{"compound": "C on Si's site with added H near the interface of pseudomorphic Si0.75Ge0.25 on Si(001)", "system": "3.4 Å into the Si0.75Ge0.25 from interface 1", "method": "hybrid DFT (HSE06)", "remark": "one site in one model; not checked against measurements", "binding energy (positive if bound) relative to interstitial H 8.3 Å into the Si0.75Ge0.25 (Fermi level at the VBM of Si0.75Ge0.25) [eV]": 0.54, "binding energy (positive if bound) relative to interstitial H 8.3 Å into the Si0.75Ge0.25 (Fermi level at mid-gap of Si0.75Ge0.25) [eV]": 0.99, "binding energy (positive if bound) relative to interstitial H 8.3 Å into the Si0.75Ge0.25 (Fermi level at the CBM of Si0.75Ge0.25) [eV]": 0.68}